[r²SCAN] amorphous InGaZnO_x (In/Ga/Zn molar ratio 5/1/6), In atom (bonded to 5 O and 1 H; to 5 O without the defect; 1.87 Å from the defect) at interstitial H (charge -1; as H on metal; nearest metals Zn at 1.7 Å, In at 1.9 Å, Zn at 2.2 Å, Zn at 3.3 Å and Zn at 3.3 Å) (remark: such values missed their lab check, which had only other elements; a learned potential made the glass; usually not the lowest form at this charge): ¹¹⁵In C_Q = 265 MHz, electric field gradient asymmetry parameter = 0.58
[LAK on r2SCAN geometries] amorphous In-Ga oxide (In:Ga = 1:2), In atom (bonded to 6 O; 3.59 Å from the defect) at an O vacancy holding two H (charge 0; as two H on metals; the missing O was bonded to 2 Ga; nearest metals Ga at 1.7 Å, Ga at 1.9 Å, Ga at 2.6 Å, In at 3.4 Å and In at 3.5 Å) (remark: such values missed their lab check, which had only other elements; a learned potential made the glass; includes a lasting rearrangement of the glass): ¹¹⁵In C_Q = 169 MHz
[r2SCAN with semicore states] indium gallium oxide (amorphous, 3 In per 1 Ga), In atom (bonded to 6 O at 2.07 to 2.35 Å), sample 5, generated by quenching, no defect introduced (remark: such values missed their lab check, which had only other elements; a learned potential made the glass): ¹¹⁵In C_Q = -224 MHz
[HSE06 on r2SCAN geometries] indium gallium oxide (amorphous, 1 In per 5 Ga), In atom (bonded to 5 O; 2.59 Å from the defect) at an O vacancy holding one H (charge +1; as H on metal; the missing O was bonded to 1 In and 2 Ga; nearest metals Ga at 1.7 Å, Ga at 1.8 Å, In at 2.6 Å, Ga at 3.3 Å and In at 3.7 Å) (remark: such values missed their lab check, which had only other elements; a learned potential made the glass): ¹¹⁵In C_Q = -283 MHz